According to a collision-limit estimate on PBE0-D3(BJ) with Lindemann falloff, the gas-phase reaction AlClF2 → AlClF + F (remark: not checked against measurements) has a log10 of the upper-bound rate coefficient in s⁻¹ (300 °C, 100 Pa N2 buffer gas) of -41.7. At the a collision-limit estimate on CCSD(T)//PBE0-D3(BJ) with Lindemann falloff level, the gas-phase reaction Al(N(CH3)2)2I → Al(N(CH3)2)(CH3N)I + CH3 (remark: not checked against measurements) shows a log10 of the upper-bound rate coefficient in s⁻¹ (300 °C, 100 Pa N2 buffer gas) of -13.2. At the a collision-limit estimate on ωB97M(2)//PBE0-D3(BJ) with Lindemann falloff level, the gas-phase reaction SiCl3N(CH3)2 → SiCl3NCH3 + CH3 (remark: not checked against measurements) shows a log10 of the upper-bound rate coefficient in s⁻¹ (300 °C, 100 Pa N2 buffer gas) of -14.4. According to a collision-limit estimate on PBE0-D3(BJ) with Lindemann falloff, the gas-phase reaction HCHO → HCO + H (remark: not checked against measurements) has a log10 of the upper-bound rate coefficient in s⁻¹ (300 °C, 100 Pa N2 buffer gas) of -21.3.